First-principles data

ordered HfSe1.25S0.75 (Pm), Pm configuration, 46% heteroatomic pairs
functional: rVV10
energy relative to the Pm order with 54% unlike pairs: -0.762 meV/atom